Calculated properties

triclinic SrMnNpO5 (P-1) was studied in HSE06, where its calculated Eg equals 2.19 eV.